Crystal; Symmetry; System; Method; DOS near E_F (about ±0.4 eV) [states/eV per atom]
TaMoRhCu5; Amm2, no. 38; 1 + 1 superlattice; vdW-DF; 0.796